1. reaction Rh(EtCp)(cod)* → Rh(cyclo[CCH2CH2CHCHCH2CH2CH])(EtCp)* + H* on Rh(211) precovered with 7.9 NH per nm², 1.78 nm² cell, cod: 1,5-cyclooctadiene: harmonic transition-state theory on rev-vdW-DF2 (remark: this method missed its lab check on clean surfaces' barriers; any barrier to entering the layer is left out; may be too fast, as any rise to the separated fragments isn't counted) log10(reaction probability per collision from the gas) at 300 °C, site blocking by the layer ignored -2.0
2. the reaction MoH2Cp2* → MoH2(cyclo[CCHCHCHCH])(Cp)* + H* on Mo(321) precovered with 10.8 O per nm², 1.67 nm² cell: harmonic transition-state theory on optB88-vdW//rev-vdW-DF2 (remark: the same calculation in rev-vdW-DF2 missed its lab check on clean surfaces' barriers; the barrier may be too low, as DFT didn't follow the whole path; the path may rise further; only an estimate, as no saddle converged; may be too fast, as any rise to the separated fragments isn't counted) log10(reaction probability per collision from the gas) at 300 °C, site blocking by the layer ignored 0.0
3. cleavage of CH3CH2OH* into CH3CHOH* and H* on the (111) face of iridium predosed with 2.5 Me-amd per square nanometre, 1.61 nm² cell, Me-amd: N,N'-dimethylacetamidinate: harmonic transition-state theory on RPBE//rev-vdW-DF2 (remark: any barrier to entering the layer is left out) log10(reaction probability per collision from the gas) at 300 °C, site blocking by the layer ignored -14.9
4. reaction AlH3(N(CH3)3)* → AlH3* + N(CH3)3* on Al-terminated θ-CuAl2(001) precovered with 2.2 Me-amd per nm², 1.83 nm² cell, Me-amd: N,N'-dimethylacetamidinate: harmonic transition-state theory on RPBE//rev-vdW-DF2 (remark: the layer has a lower arrangement that the search missed; the layer rearranges into a higher form than its reference, and a lower one may exist; no saddle, and the path may rise further; may be too fast, as any rise to the separated fragments isn't counted) log10(reaction probability per collision from the gas) at 300 °C, site blocking by the layer ignored -19.3
5. Ni(CH2CHCH2)2* → Ni(CH2CHCH2)* + CH2CHCH2* on the (111) face of NiSi, Ni/Si-terminated, with 5.2 I nm⁻² preadsorbed, slab area 1.16 × 10⁻¹⁴ cm² per cell: harmonic transition-state theory on r²SCAN+rVV10//rev-vdW-DF2 (remark: the same calculation in rev-vdW-DF2 missed its lab check on clean surfaces' barriers; the saddle has no imaginary mode on a rigid slab; the surface itself rearranges; may be too fast, as any rise to the separated fragments isn't counted) log10(reaction probability per collision from the gas) at 300 °C, site blocking by the layer ignored -0.3
6. Ru(CO)5* → Ru(CO)4* + CO* on H-precovered, Al-terminated RuAl(100) (16.1 H/nm²), slab area 1.61 × 10⁻¹⁴ cm² per cell: harmonic transition-state theory on optB88-vdW//rev-vdW-DF2 (remark: the same calculation in rev-vdW-DF2 missed its lab check on clean surfaces' barriers; any barrier to entering the layer is left out; may be too fast, as any rise to the separated fragments isn't counted) log10(reaction probability per collision from the gas) at 300 °C, site blocking by the layer ignored 0.0
7. *RuOF4 → *RuF4 + *O on Ru(0001) predosed with boron to 23.6 atoms nm⁻², slab area 1.02 × 10⁻¹⁴ cm² per cell: harmonic transition-state theory on r²SCAN+rVV10//rev-vdW-DF2 (remark: the same calculation in rev-vdW-DF2 missed its lab check on clean surfaces' barriers; the layer has a lower arrangement that the search missed; the surface itself rearranges; the layer rearranges into a higher form than its reference, and a lower one may exist; the search may have missed a lower arrangement of the layer; may be too fast, as any rise to the separated fragments isn't counted; further bonds break past the saddle) common logarithm of the reaction probability per molecule striking the surface from the gas at 300 °C 0.0
8. the reaction Si2H6* → 2 SiH3* on Si-terminated tetragonal MoSi2(112) precovered with 19.4 Mo per nm², 1.24 nm² cell: harmonic transition-state theory on rev-vdW-DF2 (remark: this method missed its lab check on clean surfaces' barriers; the surface itself rearranges; the layer rearranges into a lower form than its reference; the path may rise further; only an estimate, as no saddle converged; further bonds break past the saddle) common logarithm of the reaction probability per molecule striking the surface from the gas at 300 °C 0.0
9. dissociation of adsorbed AlH2(Me-amd) into adsorbed AlH2 and adsorbed Me-amd on Cu(111), Me-amd: N,N'-dimethylacetamidinate: harmonic transition-state theory on RPBE//rev-vdW-DF2 (remark: DFT didn't follow the whole path) common logarithm of the reaction probability per molecule striking the surface from the gas at 300 °C -15.7